Simulation summary

Task: estimate the r²SCAN+U shifted to the HSE06 gap result for rhombohedral Cs2MgMnF6 [R3m, no. 160].
Answer: long-wavelength limit of the optical refractive index n∞ 1.52, high-frequency dielectric constant ε∞ 2.32, 589 nm refractive index 1.53, long-wavelength refractive-index anisotropy 0.002, 589 nm birefringence 0.002 and Abbe number Vd 83

Q: What does r²SCAN+U+rVV10 shifted to the HSE06 gap give for MnPtCl6 [C2]?
A: The long-wavelength limit of the optical refractive index n∞ is 2.07, the high-frequency dielectric constant ε∞ is 4.29, the 589 nm refractive index is 2.18, the long-wavelength refractive-index anisotropy is 0.049, the 589 nm birefringence is 0.061 and the threshold energy for direct absorption of 1 per micrometer is 2.84 eV.

Task: estimate the r²SCAN shifted to the HSE06 gap result for Ba3MgRu2O9 [P-3m1].
Answer: long-wavelength limit of the optical refractive index n∞ 2.47, high-frequency dielectric constant ε∞ 6.12, 589 nm refractive index 2.74, long-wavelength refractive-index anisotropy 0.024, 589 nm birefringence 0.061 and threshold energy for direct absorption of 1 per micrometer 2.81 eV

Q: What does r²SCAN shifted to the HSE06 gap give for orthorhombic Ca2PdF6 [Cmce, no. 64]?
A: The long-wavelength limit of the optical refractive index n∞ is 1.57, the high-frequency dielectric constant ε∞ is 2.46, the 589 nm refractive index is 1.58, the long-wavelength refractive-index anisotropy is 0.053, the 589 nm birefringence is 0.058 and the Abbe number Vd is 59.

Q: What does r²SCAN shifted to the HSE06 gap give for tetragonal CsLiUF8 [I-4, no. 82]?
A: The long-wavelength limit of the optical refractive index n∞ is 1.59, the high-frequency dielectric constant ε∞ is 2.53, the 589 nm refractive index is 1.63, the long-wavelength refractive-index anisotropy is 0.038, the 589 nm birefringence is 0.042 and the Abbe number Vd is 23.

Task: estimate the r²SCAN+rVV10 shifted to the HSE06 gap result for trigonal Sr5Bi2Te2S6 [P-3m1, no. 164].
Answer: long-wavelength limit of the optical refractive index n∞ 2.80, high-frequency dielectric constant ε∞ 7.84, 589 nm refractive index 3.37, long-wavelength refractive-index anisotropy 0.123, 589 nm birefringence 0.386 and threshold energy for direct absorption of 1 per micrometer 1.97 eV

Q: What does r²SCAN+U shifted to the HSE06 gap give for cubic Mg3VO4 [Pm-3m, no. 221]?
A: The long-wavelength limit of the optical refractive index n∞ is 1.85, the high-frequency dielectric constant ε∞ is 3.41, the 589 nm refractive index is 1.88, the Abbe number Vd is 38, the threshold energy for direct absorption of 1 per micrometer is 4.51 eV and the calculated onset–gap separation (E_onset − E_gap) is 1.67 eV.

Task: estimate the r²SCAN+U+rVV10 shifted to the HSE06 gap result for trigonal Tl3Fe2Cl9 [P-3m1, no. 164].
Answer: long-wavelength limit of the optical refractive index n∞ 2.15, high-frequency dielectric constant ε∞ 4.64, 589 nm refractive index 2.30, long-wavelength refractive-index anisotropy 0.016, 589 nm birefringence 0.029 and Abbe number Vd 8.2

Q: What does r²SCAN+rVV10 shifted to the HSE06 gap give for tetragonal KI2 [I4/mmm, no. 139]?
A: The long-wavelength limit of the optical refractive index n∞ is 2.44, the high-frequency dielectric constant ε∞ is 5.94, the long-wavelength refractive-index anisotropy is 1.645, the 589 nm birefringence is 5.886, the threshold energy for direct absorption of 1 per micrometer is 2.09 eV and the calculated onset–gap separation (E_onset − E_gap) is 0.10 eV.

Task: estimate the r²SCAN+U shifted to the HSE06 gap result for monoclinic Mn3Ti3Sn2O16 [Cm, no. 8].
Answer: long-wavelength limit of the optical refractive index n∞ 2.23, high-frequency dielectric constant ε∞ 4.98, 589 nm refractive index 2.33, long-wavelength refractive-index anisotropy 0.183, 589 nm birefringence 0.213 and Abbe number Vd 17

Task: estimate the r²SCAN+rVV10 shifted to the HSE06 gap result for monoclinic C7H4N4O3Zn [P21/c, no. 14].
Answer: long-wavelength limit of the optical refractive index n∞ 1.82, high-frequency dielectric constant ε∞ 3.30, 589 nm refractive index 1.86, long-wavelength refractive-index anisotropy 0.414, 589 nm birefringence 0.463 and Abbe number Vd 24

Q: What does r²SCAN shifted to the HSE06 gap with spin–orbit coupling give for Zn2AsAt [I-42d]?
A: The long-wavelength limit of the optical refractive index n∞ is 2.84, the high-frequency dielectric constant ε∞ is 8.07, the 589 nm refractive index is 3.17, the long-wavelength refractive-index anisotropy is 0.044, the 589 nm birefringence is 0.019 and the threshold energy for direct absorption of 1 per micrometer is 1.30 eV.